Computed values

Cl-decorated V_S near the interface between amorphous Al2O3 and monolayer MoS2, 1.5 Å from interface 1, on the MoS2 monolayer side; HSE06+D3(BJ) (remark: one site in one model; shallow levels aren't counted); stable charge with the Fermi level at the VBM of monolayer MoS2 1 e; stable charge with the Fermi level at the CBM of monolayer MoS2 -1 e